Computed values

In₂Ga₃P₂As₃ in Imm2, -1% isotropic strain within the (001) plane | DFT-PBEsol | volume 23.4 Å³ per atom